Calculated properties

r2SCAN gives TiNb3S6 (titanium niobium sulfide) in P6322, hexagonal a K_0 of 97 GPa.
r2SCAN gives the (211) surface of HoIr in Pm-3m a γ_surf of 1.76 J/m².
r2SCAN+rVV10 gives the (010) surface of Pb23CdO24 in Amm2 a γ_surf of 0.69 J/m².
r2SCAN predicts that a (112)-oriented Cu2GeSe2S surface in Imm2, orthorhombic has a γ_surf of 0.41 J/m².
r2SCANh gives Mg6VO8 (magnesium vanadium oxide) in Fm-3m, cubic an enthalpy of formation of -2.93 eV atom⁻¹.
r2SCAN predicts that CuAu-ordered Ga2AsP in P-4m2 has a K_0 of 80 GPa.
r2SCAN predicts that intermetallic MnCo5Ga6 in Immm, orthorhombic has a V/N of 12.1 Å³/atom.
HSE06 gives SrZn2O3 (strontium zinc oxide) in Immm, orthorhombic a theoretical min. direct gap of 3.63 eV.
r2SCAN predicts that a (0001)-oriented surface of SrPbS2 (strontium lead sulfide) in R-3m, rhombohedral has a γ_surf of 0.37 J/m².
r2SCAN gives a (20-23)-oriented intermetallic LaCuSn surface in P63/mmc, hexagonal a γ_surf of 1.05 J/m².
r2SCAN predicts that a (10-11)-oriented intermetallic Mg2Hg7 surface in P-3m1, trigonal (remark: on (10−11), with the saddle 0.10 eV below the gas) has a H2O dissociation barrier starting from the gas-phase molecule at the r2SCAN level of 0.00 eV.
PBEsol gives a (101)-oriented surface of Nb5Si3 (niobium silicide) in I4/mcm, tetragonal a γ_surf of 2.81 J/m².
r2SCAN+rVV10 gives CsV2Br6 (cesium vanadium bromide) in P-31m, trigonal a shear modulus of 8 GPa and an E of 21 GPa.
r2SCAN gives ordered TiGe1.5Si0.5 in Pmma, orthorhombic an enthalpy of formation of -0.43 eV atom⁻¹.
r2SCAN gives Sc2SiS in R-3m a density of 3.24 g/cc, an energy relative to competing phases of 81 meV per atom, a cohesive energy per atom of 5.34 eV atom⁻¹ and an electronic DOS g(E_F) of 0.24 per eV per atom.
r2SCAN+rVV10 gives Na2GeSe3 in P21/c a shear modulus of 10 GPa and an E of 26 GPa.